- BN in F-43m, Cr on B's site, charge +1, spin 1, about Td symmetry, nucleus: B with 4 N at 1.56 to 1.57 Å, 4.43 Å from the atom with the most spin, mean of 12 alike: HSE boron-11 quadrupole coupling constant (QCC) 0.17 MHz, site spin magnetisation (Voronoi-cell integration) 0.000 electrons